Simulation summary

NaCr2RhO8 (space group C2/m)
functional: r2SCAN+U with independent particles and r2SCAN+U's gap, at long wavelengths
static birefringence Δn (IPA): 0.369
long-wavelength refractive index (IPA): 2.74

FeMoO3 (space group R3c)
functional: r2SCAN+U with independent particles and r2SCAN+U's gap, at long wavelengths
static birefringence Δn (IPA): 0.012
long-wavelength refractive index (IPA): 2.58

Ba2CuWO6 (space group I4/mmm)
functional: r2SCAN+U with independent particles and r2SCAN+U's gap, at long wavelengths
static birefringence Δn (IPA): 0.168
long-wavelength refractive index (IPA): 2.32

MnFe2TiO6 (space group R-3)
functional: r2SCAN+U with independent particles and r2SCAN+U's gap, at long wavelengths
static birefringence Δn (IPA): 0.080
long-wavelength refractive index (IPA): 2.56

TaW2TcS8 (space group Cmcm)
functional: r2SCAN with independent particles and HSE06's gap, at long wavelengths
static birefringence Δn (IPA): 0.633
long-wavelength refractive index (IPA): 3.40

YZr9O20 (space group P1)
functional: an independent-particle absorption spectrum (r2SCAN, shifted to HSE06's gap)
static birefringence Δn (IPA): 0.083
polarization anisotropy of the absorption onset: 0.04 eV
long-wavelength refractive index (IPA): 2.20
electronic contribution to the relative permittivity at the independent-particle level: 4.85
maximum theoretical power conversion efficiency (PCE) of a solar absorber layer 100 nm thick: 12.1 %
calculated offset of the absorption edge above E_g: 0.04 eV

CaMnO3 (space group Pnma)
functional: r2SCAN+U with independent particles and r2SCAN+U's gap, at long wavelengths
static birefringence Δn (IPA): 0.024
long-wavelength refractive index (IPA): 2.85

AlSbO4 (space group P2/c)
functional: r2SCAN with independent particles and G0W0's gap, at long wavelengths
static birefringence Δn (IPA): 0.040
long-wavelength refractive index (IPA): 1.83

Mg2SnS2Cl4 (space group P-3m1)
functional: r2SCAN+rVV10 with independent particles and HSE06's gap, at long wavelengths
static birefringence Δn (IPA): 0.105
long-wavelength refractive index (IPA): 2.04

AlCr12Rh7O48 (space group R3)
functional: r2SCAN+U with independent particles and r2SCAN+U's gap, at long wavelengths
static birefringence Δn (IPA): 0.019
long-wavelength refractive index (IPA): 2.94

AgUS3 (space group R-3)
functional: r2SCAN with independent particles and HSE06's gap, at long wavelengths
static birefringence Δn (IPA): 0.170
long-wavelength refractive index (IPA): 2.86

Ta2V4O9 (space group C2/c)
functional: r2SCAN+U with independent particles and r2SCAN+U's gap, at long wavelengths
static birefringence Δn (IPA): 0.311
long-wavelength refractive index (IPA): 2.77